DFT results

formula & space group & case & theory & remark & substitution energy [eV] \\
\hline
MnPt₄PdAs & P4/mmm & Mo-for-Mn substitution, 1 in 4 & GGA-PBEsol & - & 0.32 \\
MgYCu4 & F-43m & Au substituting for Cu, 1 in 16 & HSE & - & -0.77 \\
LaY₃Ga₄ & P4/mmm & Pb-for-Ga substitution, 1 in 16 & MACE-MPA-0 (machine-learned potential) & - & 0.50 \\
ordered Mg₀.₇₅Hg₀.₂₅S & Cmmm & N-for-S substitution (next to 2 Hg and 4 Mg), 1 in 16 & optPBE-vdW & doubtful: it includes the strain energy of another functional's geometry & 3.15 \\